* La₃AgO₆ (space group P2/m): DD-PBE0+SOC theoretical smallest direct gap 2.825 eV
* CuNiGe₃O₈ (space group Cm): BEEF-vdW volume 10.8 Å³/atom
* Ca3ZnO4 (space group Cmmm), -0.8% uniaxial strain along [001]: r²SCAN volume 12.7 Å³/atom
* VTiRh₆ (space group P4/mmm): r²SCAN resistivity at 300 K 10.3 μΩ cm
* ordered ZnS₀.₄Se₀.₂Te₀.₄ (space group Cm), -1% biaxial strain in the (001) plane: PBEsol volume 22.8 Å³/atom
* Cs₄TlBr₅ (space group I4): r²SCAN formation energy -1.90 eV/atom
* LiInSSe (space group I2₁2₁2₁), -1.5% uniaxial strain along [100]: r²SCAN longest distance from Se to its first shell of neighbours 2.584 Å, mean transverse strain 0.541 %
* Zr4CN2 (space group I-4m2): PBEsol formation energy -1.39 eV/atom
* LaBN₂ (space group R3̄m): MS2 electron effective mass 0.49 m_e
* ordered ZnS₀.₂₅Te₀.₇₅ (space group Amm2): r²SCAN formation energy -0.62 eV/atom
* SnWMoTe₆ (space group Cm): rVV10 volume 29.3 Å³/atom
* KNa2Au3SbP (space group R3m), +1.6% biaxial strain in the (0001) plane: r²SCAN volume 25.5 Å³/atom
* CrO (chromium(II) oxide) (space group P4₂/mmc): r²SCAN (remark: not the ground state) magnetic moment 1.70 μB/atom
* Fe₂CrCSn (space group P4/mmm), +3% uniaxial strain along [001]: r²SCAN lattice constant a 3.896 Å, lattice constant c 4.183 Å, density 7.701 g/cm³, mean distance to the nearest neighbour 2.138 Å, shortest distance from Fe to its first shell of neighbours 1.948 Å, longest distance from Fe to its first shell of neighbours 1.948 Å
* Na₂MgSiS₄ (space group I4̄2m): LDA+SOC (remark: without LO-TO splitting) highest zone-center phonon 514 cm-1
* ordered Sn₀.₅Si₂Ge₁.₅C (space group Imm2): r²SCAN volume 17.3 Å³/atom